rhombohedral La8Co3Ga5O24 (space group R-3) / r2SCAN+U / volume: 11.5 Å^3/atom